Compound	Symmetry	System	Functional	Surface energy [J/m²]
Ni5CuAl6	Cmmm	(010) surface, 18.3 Å film	DFT (PBEsol)	1.80